Simulation summary

Crystal	Symmetry	Functional	Result
triclinic LiMnO5P	P-1, triclinic	r2SCAN+U	effective electron mass at 26° to the a* axis 1.3 m0; electron effective mass me* at 20° to [1−10] 5.4 m0; electron effective mass at 17° from the c axis 28 m0
orthorhombic Li2CsF3	Cmcm, orthorhombic	DFT-r2SCAN	a-axis electron effective mass 0.54 m0; electron effective mass along b 0.58 m0; me* along c 0.61 m0
triclinic C14H13BrN2O2S	P-1, triclinic	r2SCAN+rVV10	effective mass mn* for electrons 3° away from the a axis 3.8 m0; effective mass of electrons at an angle of 5° to the normal of the ab plane 8.9 m0
monoclinic AmI3O9	P21/c, monoclinic	DFT-r2SCAN	effective mass mn* for electrons 2° away from the a axis 13 m0